DFT results

Calculations on an added O atom (bonded to 1 Hf at 1.97 Å and 3 Ti at 2.01 to 2.09 Å; 0.9 Å outside the electrode's outer plane) at interstitial O (0.9 Å outside the electrode's outer plane) in a stack of monoclinic HfO2(001) sandwiched between TiN(111) electrodes with PBEsol ΔSCF on r²SCAN geometries (remark: atoms' shifts narrowly missed their lab check; one small model of the interface; the shift's zero is unsure by a few tenths of an eV) yield a ΔEB(O 1s) with respect to the mean EB 3 to 5.5 Å from the metal in monoclinic HfO2(001) without the defect of -0.24 eV, an initial-state component of the O 1s CLS vs. the mean line in pristine m-HfO2(001) at 3–5.5 Å from the metal of 0.02 eV and a final-state part of the O 1s CLS vs. the mean line in pristine m-HfO2(001) at 3–5.5 Å from the metal of -0.26 eV.
Calculations on an O atom (neighbours Ga at 1.82 Å (which has 4 O), In at 2.07 Å (5 O), In at 2.13 Å (5 O); 3.49 Å from the defect) at an O vacancy holding one H (charge +1; as H on metal; the missing O was bonded to 2 In and 2 Zn; nearest metals Zn at 1.7 Å, In at 2.0 Å, In at 2.6 Å, Zn at 2.8 Å and Zn at 3.0 Å) in a-In–Ga–Zn–O with cation ratio In:Ga:Zn = 5:1:6 with LAK ΔSCF on r²SCAN geometries (remark: not checked against measurements; a learned potential made the glass; without the cell's charged background, about 0.2 eV higher per unit of positive charge) yield a ΔBE(O 1s) relative to the O mean in the defect-free film of 0.37 eV.